HISS gives Sc4As2PSe in P4/mmm an electronic density of states near the Fermi level (within about 0.2 eV) of 0.175 states/eV per atom, a VRH shear modulus G of 70.25 GPa, a Hill Young's modulus E_H of 170.8 GPa, a c11 of 222.2 GPa, a c12 of 39.20 GPa and a c13 of 39.49 GPa.
OFR2 predicts that Fe₃CoMn₂ in #12 (remark: doubtful) has an electronic density of states near the Fermi level (within about 0.2 eV) of 0.950 states/eV per atom, a spin polarization near E_F of 6.23 % and a largest atomic spin magnetic moment of 2.007 Bohr magnetons.